Calculated properties

[DD-r2SCAN] monoclinic HfO2, N incorporated on the O sublattice complexed with Sc incorporated on the Hf sublattice, energetically preferred configuration in each charge state (remark: not checked against measurements): relaxation volume (charge +1, Fermi level at the valence band top) = 1.9 Å³, relaxation volume (charge +1, Fermi level at the conduction band bottom) = 3.2 Å³
[r2SCAN+rVV10] α-cristobalite SiO2(101) slab bearing 4.9 single silanols (≡Si-OH) per square nanometer of surface, band of the Si-O stretch of OH bonded to Si (mixed with the bend of OH bonded to Si; motion of the slab's own bonds; the higher in wavenumber of 2 such; 5 modes per cell) at the reacting site before the step B-O-H* + HfCl4 → B-O-HfCl3* + HCl (earlier: BCl3 binds at O-H and loses Cl as HCl, then H2O replaces the grafted group's Cl with OH, releasing HCl (twice)), cell covering 1.6 square nanometres (remark: not checked against measurements): infrared intensity (per cell, field normal to the surface) = 230 km/mol
[HSE06 on r2SCAN geometries] amorphous InGaZnO_x (In/Ga/Zn molar ratio 3/2/1), Ga atom (bonded to 5 O at 1.90 to 1.99 Å), quenched structure 8, no defects (remark: such values missed their lab check; a learned potential made the glass): quadrupole coupling C_Q of ⁷¹Ga = 21.0 MHz
[HISS] Al on Ga's site near the interface of amorphous HfO2 on amorphous InGaZnO4, 2.9 Å into the amorphous InGaZnO4 from interface 1 (remark: one site in one model; shallow levels aren't counted): stable charge with the Fermi level at the VBM of amorphous InGaZnO4 = 2 e, stable charge with the Fermi level at the CBM of amorphous InGaZnO4 = 0.00 e
[rev-vdW-DF2] gaseous Hf(iPr-amd)2Cl2, from the crystalline phase in P21/c with Z_prim = 8, hypothetical structure borrowing the Zr analogue's packing: dipole moment = 5.80 D, mean Hf-Cl bond length = 2.398 Å, mean Hf-N bond length = 2.208 Å
[r2SCAN+rVV10] HBr on β-Si3N4(0001) with 6.0 H atoms bonded to surface Si and 6.0 NH groups per nm², molecular adsorption, coverage 0.67 nm⁻² (remark: at best metastable, as a reacted form is lower in r2SCAN+rVV10): net Bader charge on the adsorbate = -0.10 e, vacuum level shift on adsorption = 0.56 eV
[r²SCAN] AlN:O in the held-flat layered hexagonal structure, O on 6.25% of anion sites, compensating cation vacancies on 2.08% of cation sites, clamped to the wurtzite phase's (0001) plane at -1% biaxial strain, Al47N45O3 cell (remark: the same calculation in HSE06 missed its lab check): calculated band gap (counting any defect levels) = 4.33 eV
[HSE06-D3(BJ)//r2SCAN+rVV10] NiF2(110), reaction NiH2* → Ni vacancy + NiH2(g) at a top Ni atom (originally bonded to 5 F), 1.20 nm² cell (remark: not checked against measurements; another spin state is close in energy): desorption energy of the etch product = 4.71 eV
[LDA + Kubo-Greenwood on PBEsol geometries] Ir (Fm-3m), sulfur atoms randomly occupying iridium lattice sites, 12.0 defects per 100 lattice sites, static lattice, directionally averaged (remark: many defects may have changed form on relaxing; not fully relaxed): residual resistivity = 54.2 μΩ cm, residual resistivity per defect concentration = 4.5 μΩ cm per % of sites
[HSE06 ΔSCF on r2SCAN+rVV10 geometries] hydroxylated MgO(111), with 13.1 bridging OH per nm², C atom (bonded to 3 H and In; one of 3 alike) of intact adsorbed InMe3, coverage 1.09 per nm² (remark: not checked against measurements): core-level C 1s binding-energy shift (relative to C bonded to 3 H and In in gaseous InMe3) = -2.48 eV
[r²SCAN] GaP (F-43m), substitutional Ni on the Ga site at the P core of the Lomer edge dislocation, Burgers vector 1/2⟨110⟩, line along ⟨110⟩, glide plane (001), core structure: 5/7 ring, one defect per 15.4 Å of line (remark: the crystal between the cell's cores is strongly sheared): distance from Ni to its nearest atom (at the core, charge -1) = 2.24 Å, Löwdin charge of Ni (at the core, charge -1) = 0.81 e, Hirshfeld moment of Ni (at the core, charge -1) = 1.22 μB, distance of its best site from the core's centre (charge -1) = 2.8 Å, excess Voronoi volume of its best site in the clean core (charge -1) = 7.6 %
[PBEsol on r2SCAN+rVV10 geometries] short-circuited Mo(110)/wurtzite Al0.67Sc0.33N(0001)/Mo(110) capacitor, 8 cation planes thick, ordered alloy with zigzag chains of the rarer cation, at +1% biaxial strain, bcc Mo strained to fit the film, abrupt single-domain model (remark: not checked against measurements): out-of-plane electric field in the film (negative if it opposes the polarization) = 1.7 MV/cm
[PBEsol ΔSCF on r2SCAN+rVV10 geometries] bare Ta(110) slab, Cl atom (bonded to 4 Ta of the surface; one of 2 alike) of the adsorbed product of the step TiCl3* → TiCl2* + Cl* (earlier: TiCl4 dissociates at its bond to Cl), surface concentration Γ = 0.81 nm⁻² (remark: its lab check passed, but had no case like this; may be in another magnetic state; the product may have lower forms): core-level Cl 2p3/2 binding energy (from the Fermi level, calibrated to one measured line) = 199.92 eV
[r2SCAN ΔSCF] a-InGaO (In:Ga = 2:1), In atom (neighbours O at 2.05, 2.08, 2.16, 2.27 and 2.29 Å; nearest metal Ga at 3.00 Å), quenched structure 8, no defects (remark: not checked against measurements; a learned potential made the glass): core-level In 3d binding-energy shift (relative to its element's mean in the defect-free film) = 0.35 eV
[HSE] Aurivillius-phase Ta2Bi2SrO9 (Cmc21), Mn interstitial, chemical potentials referenced to the elemental phases (remark: a lower state may be missing; a hybrid suits this metal reservoir poorly; not checked against measurements): formation energy with Fermi level in mid gap = -2.48 eV, most stable charge with Fermi level in mid gap = 3 e, formation energy with Fermi level at valence band top (charge +5) = -9.99 eV, formation energy with Fermi level at valence band top (charge +4) = -9.50 eV, formation energy with Fermi level at valence band top (charge +3) = -8.12 eV, formation energy with Fermi level at valence band top (charge +2) = -5.24 eV
[ωB97M-V/SMD//B3LYP-D4] Si-O bond cleavage in Si(OH)F2-OH by HF2⁻ in aqueous solution, 1 M etchant, 3 more waters treated explicitly, associative channel (remark: this method missed its lab check; the change with temperature is unreliable): Gibbs energy barrier at 80 °C (largest rise from the reactants or any minimum reached first) = 31.5 kJ/mol, log10 of the Eyring rate per bond in s⁻¹ (80 °C, 1 mol/L of etchant) = 8.2
[r²SCAN] W (Pm-3n), Mn diffusion via vacancies, replacing tungsten, with a tungsten-site vacancy as its partner (remark: this method missed its lab check on differences between solutes): activation energy of diffusion with equilibrium vacancies = 6.69 eV, activation energy of diffusion at a fixed vacancy concentration = 2.93 eV
[ωB97M-V/SMD//B3LYP-D4] aqueous cleavage of the Ge-O bond of Ge(GeH3)(OH)2-OGeH3 (a cluster model of germanium's native oxide) by H2O2 (keeping its O-O bond), 1 M etchant, 3 more waters treated explicitly, associative channel (remark: this method missed its lab check): Gibbs energy barrier at 25 °C (largest rise from the reactants or any minimum reached first) = 82.5 kJ/mol, log10 of the Eyring rate per bond in s⁻¹ (25 °C, 1 mol/L of etchant) = -1.7, log10 of the second-order Eyring rate constant per bond in L mol⁻¹ s⁻¹ (25 °C, dilute limit) = -1.7
[r²SCAN] amorphous In-Ga-Zn oxide (In:Ga:Zn = 1:4:1), O atom (bonded to 1 In and 2 Ga at 1.84 to 2.09 Å), defect-free, quenched sample 4 (remark: such values missed their lab check; a learned potential made the glass): quadrupole coupling C_Q of ¹⁷O = 5.30 MHz, field-gradient asymmetry η = 0.64
[r²SCAN] amorphous InGaZnO_x (In/Ga/Zn molar ratio 5/1/6), O atom (bonded to 1 In and 3 Zn; 2.68 Å from the defect) at interstitial H (charge +1; as a hydroxyl; nearest metals In at 2.6 Å, In at 2.6 Å, Zn at 2.7 Å, Zn at 2.7 Å and In at 3.0 Å) (remark: not checked against measurements; a learned potential made the glass; without the cell's charged background, about 0.2 eV higher per unit of positive charge; with the core hole its sign may differ): initial-state O 1s binding-energy shift (relative to its element's mean in the defect-free film) = -0.07 eV, initial-state O 1s binding-energy shift (relative to the same atom without the defect) = -0.20 eV
[r2SCAN+rVV10 on rev-vdW-DF2 geometries] adsorbate-free Re(0001) surface, ordered monolayer of the phosphonic acid C4H11O3P (R-PO(OH)2 → RPO3H* + ½ H2, R = butyl), 5.08 × 10¹⁴ molecules/cm², 1 per cell (remark: this kind of calculation missed its lab check; such changes were mostly too negative): change in work function on coating = -2.79 eV
[r2SCAN on HSE06 geometries] alpha-Al2O3 (R-3c), Hg on Al's site, charge 0, spin 1/2, about C1 symmetry, nucleus: O with 3 Al at 1.83 to 1.98 Å and 1 Hg at 2.05 Å, 4.13 Å from the atom with the most spin (remark: in a test radical the isotropic part was over 25% off the all-electron value): isotropic ¹⁷O hyperfine coupling a = -48.2 MHz, axial ¹⁷O hyperfine coupling b (A∥ = a + 2b) = -35.5 MHz
[harmonic transition-state theory on r2SCAN+rVV10//rev-vdW-DF2] the reaction SiH2I2* → SiHI2* + H* on Si-terminated C54-TiSi2(111) precovered with 10.3 CH3 per nm², 1.36 nm² cell (remark: the same calculation in rev-vdW-DF2 missed its lab check on clean surfaces' barriers; the surface itself rearranges; the layer rearranges into a lower form than its reference; the layer has a lower arrangement that the search missed; counts from the reactant's rearranged layer; may include a further rebuilding of the surface; the barrier may be too low, as DFT didn't follow the whole path): log10 of the forward rate constant in s⁻¹ (200 °C) = -2.8, log10 of the forward rate constant in s⁻¹ (300 °C) = -0.1, log10 of the forward rate constant in s⁻¹ (400 °C) = 1.8
[rev-vdW-DF2] CH3NH2 adsorbed on the Al/Cu-terminated (001) surface of η2-CuAl, indexed with b < c < a (remark: this method missed its lab check on binding energies): harmonic free energy of adsorption at 10 Pa (200 °C) = -0.10 eV, harmonic free energy of adsorption at 10 Pa (300 °C) = 0.14 eV, harmonic free energy of adsorption at 10 Pa (400 °C) = 0.38 eV
[rev-vdW-DF2] bare molybdenum (110) substrate, band of the in-plane vibration of H bonded to three Mo (mixed with the up-and-down vibration of H bonded to three Mo; 2 modes per cell) at the reacting site before the step Me* + H* → CH4 (earlier: CH4 dissociates at a bond to H), cell covering 1.1 square nanometres (remark: such values missed their lab check in r2SCAN+rVV10): harmonic wavenumber (intensity-weighted mean) = 821 cm-1
[r²SCAN] Y/Mo co-doped tetragonal HfO2 (P42/nmc) with 12.5% Y and 6.25% Mo on the cation sites, unstressed, disorder represented by a single Hf26Y4Mo2O64 quasirandom cell (remark: the same calculation in r2SCAN+rVV10 missed its lab check; the tetragonal cell is distorted, and is tetragonal only on average): mean static permittivity (at fixed strain) = 30.7, lowest principal static permittivity (at fixed strain) = 23.4, middle principal static permittivity (at fixed strain) = 32.4, highest principal static permittivity (at fixed strain) = 36.1
[r²SCAN] substitutional Mn on Ru sites at the RuAl(110)/O-terminated α-quartz SiO2(0001) coincidence interface, solute coverage 1 atom per 1.26 nm², 10:6 coincidence cell, 0° rotation, SiO2 strained 1.1% and -1% (remark: this method missed its lab check; an idealized interface, with no sites tried inside the SiO2; the partner has distorted; the host has moments that may be an artifact; the interface was relaxed in a higher electronic state; the conductor would break within itself first; the fracture surfaces are metastable; the bare oxygen-rich face may have a lower form): Rice-Wang change in the work of separation per solute atom (negative if embrittling) (solute on the RuAl fracture surface) = 0.63 eV, change in the work of separation per area (solute on the RuAl fracture surface) = 0.08 J/m²
[rev-vdW-DF2] clean (001) surface of Si0.25Ge0.75, 2×1-reconstructed, band of the Si-Si stretch of SiH3 bonded to Si (mixed with the motion of the slab's own bonds; one mode per cell) at the reacting site after the step Si2H6(g) → Si2H5* + H* (at the two atoms of one dimer (bare Si and bare Si)), cell covering 2.5 square nanometres (remark: the product may have lower forms): mean length of the stretching bonds = 2.354 Å
[PBEsol ΔSCF on r2SCAN geometries] AlN, B incorporated on the Al sublattice complexed with S incorporated on the N sublattice, charge -1, atom: B with 3 N at 1.68 to 1.69 Å and 2 Al at 2.19 to 2.20 Å, part of the defect (remark: such values missed their lab check, which had only other elements): core-level B 1s binding-energy shift (relative to B on Al's site at charge 0) = -2.93 eV
[r²SCAN] amorphous InGaZnO_x (In/Ga/Zn molar ratio 2/3/1), Zn atom (bonded to 4 O; 3.39 Å from the defect) at interstitial H (charge -1; as H on metal; nearest metals Ga at 1.6 Å, In at 1.9 Å, Ga at 2.9 Å, In at 3.3 Å and Ga at 3.4 Å) (remark: such values missed their lab check; a learned potential made the glass; usually not the lowest form at this charge; includes a lasting rearrangement of the glass): quadrupole coupling C_Q of ⁶⁷Zn = 10.0 MHz, field-gradient asymmetry η = 0.19
[ωB97M-V/C-PCM//B3LYP-D4] OH⁻ attack on Si(SiH3)3-H (a cluster representing silicon) with Si–H cleavage in water, explicit solvation +1 H₂O, etchant 1 mol·L⁻¹, associative alternative to the lowest path located (remark: this method missed its lab check; with so few waters the barrier may be far off): Gibbs energy barrier at 25 °C (largest rise from the reactants or any minimum reached first) = 46.6 kJ/mol
[r2SCAN+rVV10] Al4Sb3As (P-43m), Mn incorporated on the Al sublattice, ordered alloy: Bader charge of the Mn atom (defect charge 0) = 0.80 e, Bader charge of the Mn atom (defect charge -1) = 0.82 e